Simulation summary

| compound | space group | system | experiment | method | result |
|---|---|---|---|---|---|
| ordered Zn0.75Cd0.25 | Pm-3m | - | - | optB88-vdW | D(E) averaged from about 0.2 eV below to about 0.2 eV above EF 0.334 states/eV per atom |
| Sc3Te2Se | P-3m1 | - | - | PBEsol | D(E) averaged from about 0.2 eV below to about 0.2 eV above EF 0.740 states/eV per atom |
| Ti2CGe MAX phase | - | - | - | r2SCAN | D(E) averaged from about 0.2 eV below to about 0.2 eV above EF 0.386 states/eV per atom |
| TiTaMoRu3 | P3m1 | - | - | HSE06 | D(E) averaged from about 0.2 eV below to about 0.2 eV above EF 0.890 states/eV per atom |
| LaRuP | P4/nmm | - | - | PBEsol | D(E) averaged from about 0.2 eV below to about 0.2 eV above EF 0.228 states/eV per atom; shear modulus (VRH average) 43.21 GPa; E_VRH 102.6 GPa; C11 204.6 GPa; C12 85.72 GPa; C13 30.89 GPa |
| Zr4NiSn | I422 | - | - | vdW-DF3-opt2 | D(E) averaged from about 0.2 eV below to about 0.2 eV above EF 1.193 states/eV per atom |
| Co3Al | Fm-3m | - | - | revTPSS | D(E) averaged from about 0.2 eV below to about 0.2 eV above EF 0.957 states/eV per atom; mean magnitude of the group velocity on the Fermi surface 2.728 10⁵ m/s; spin polarisation near the Fermi level -59.97 %; largest atomic spin magnetic moment 1.748 μB |
| Mo7Ge | Pm-3 | - | - | r²SCAN+SOC | D(E) averaged from about 0.2 eV below to about 0.2 eV above EF 0.734 states/eV per atom |
| WAl2 | Cmcm | - | - | PBEsol | D(E) averaged from about 0.2 eV below to about 0.2 eV above EF 0.270 states/eV per atom; direction-averaged Drude plasma frequency 2.302 eV |
| LuAuF6 | R-3 | - | - | HSE06 | D(E) averaged from about 0.2 eV below to about 0.2 eV above EF 0.743 states/eV per atom |
| SrNiRuGe2 | I-4m2 | - | - | LDA | D(E) averaged from about 0.2 eV below to about 0.2 eV above EF 0.381 states/eV per atom |
| YWO4 | Cmmm | -3% biaxial strain in the (001) plane, other dimensions held | - | PBEsol | D(E) averaged from about 0.2 eV below to about 0.2 eV above EF 0.387 states/eV per atom; energy difference ΔE with respect to the unstrained lattice 30.18 meV/atom; mean in-plane normal stress in the tension-positive convention -13.47 GPa |
| MgSc2C2 | P-3m1 | - | - | PBEsol | D(E) averaged from about 0.2 eV below to about 0.2 eV above EF 0.060 states/eV per atom |
| MgHfRuRh | F-43m | - | - | PBEsol | D(E) averaged from about 0.2 eV below to about 0.2 eV above EF 0.563 states/eV per atom; mean magnitude of the group velocity on the Fermi surface 5.444 10⁵ m/s; shear modulus (VRH average) 80.91 GPa; E_VRH 210.1 GPa; C11 282.7 GPa; C12 119.0 GPa |
| YRu | P63/mmc | - | - | HSE06 | D(E) averaged from about 0.2 eV below to about 0.2 eV above EF 0.352 states/eV per atom; mean magnitude of the group velocity on the Fermi surface 7.599 10⁵ m/s |
| Ca2MgRh2 | Immm | - | - | PBEsol | D(E) averaged from about 0.2 eV below to about 0.2 eV above EF 0.519 states/eV per atom; shear modulus (VRH average) 29.97 GPa; E_VRH 78.57 GPa; Poisson's ratio from the Hill-averaged bulk and shear moduli 0.311; longitudinal wave speed cL in a polycrystal 4.695 km/s; transverse elastic wave velocity in the polycrystal 2.460 km/s |
| CdLa2 | Cmcm | - | - | rev-vdW-DF2 | D(E) averaged from about 0.2 eV below to about 0.2 eV above EF 1.034 states/eV per atom |
| NiTe | R-3m | - | - | r2SCAN | D(E) averaged from about 0.2 eV below to about 0.2 eV above EF 0.657 states/eV per atom; mean magnitude of the group velocity on the Fermi surface 5.179 10⁵ m/s |
| TaPt2SSe5 | P3m1 | - | - | HSE06+D3(BJ) | D(E) averaged from about 0.2 eV below to about 0.2 eV above EF 0.221 states/eV per atom; shear modulus (VRH average) 39.56 GPa; E_VRH 97.13 GPa; C11 182.3 GPa; C12 56.60 GPa; C13 33.20 GPa |
| L12 CrPt3 | - | -1.5% (001) biaxial strain | unstrained CrPt3 (Pm-3m): ordered moment 2.22 μB (for Cr, 300 K, ordered alloy) | r²SCAN+SOC | D(E) averaged from about 0.2 eV below to about 0.2 eV above EF 1.181 states/eV per atom; largest atomic spin magnetic moment 3.172 μB; largest orbital moment magnitude on any atom 0.147 μB |
| InAu2Sb | R-3m | - | - | BEEF-vdW | D(E) averaged from about 0.2 eV below to about 0.2 eV above EF 0.494 states/eV per atom; mean magnitude of the group velocity on the Fermi surface 9.792 10⁵ m/s |
| Ga2Al3N3P2 | R3m | P = 7.5 GPa | - | rVV10 | D(E) averaged from about 0.2 eV below to about 0.2 eV above EF 0.093 states/eV per atom |
| SnSTe | C2/m | (100) biaxial strain, ε∥ = +1.6%, ε⊥ = 0 | - | LDA | D(E) averaged from about 0.2 eV below to about 0.2 eV above EF 0.287 states/eV per atom; energy difference ΔE with respect to the unstrained lattice 4.749 meV/atom; mean in-plane normal stress in the tension-positive convention 1.746 GPa |
| Rh2ZnIn | P4/mmm | - | - | vdW-DF2 | D(E) averaged from about 0.2 eV below to about 0.2 eV above EF 0.394 states/eV per atom; mean magnitude of the group velocity on the Fermi surface 5.193 10⁵ m/s |